DFT results

SrCu2GeSe4 [P3121] | r2SCAN | shear modulus: 25 GPa | Young's modulus: 65 GPa
Ni9Sb8 [P-6m2] | r2SCAN | bulk modulus: 128 GPa
Cu17Al16Si4O42 [Cm] | r2SCAN+U+rVV10 | barrier to sliding: 1.62 meV/Å² | barrier to sliding, at the harder gap if there are two: 1.62 meV/Å²
Sc2TiO5 [P21/c] | r2SCAN | shear modulus: 71 GPa | Young's modulus: 187 GPa
ScHf2N [P-3m1] | r2SCAN | magnetic moment: 0.00 μB per atom
Rb3B3O7 [P-1] | HSE06 | magnetic moment: 0.00 μB per atom
CsBa11Th4Au24Zn8 [P6/mmm], compare: mixture | LDA against the same mixture relaxed again | energy in LDA above the mixture of its competing phases: 13 meV per atom
Ra3Pb6Te2Se7 [P-31m] | r2SCAN+rVV10 | density: 7.52 g/cm³ | energy above competing phases: 33 meV/atom | cohesive energy: 3.77 eV/atom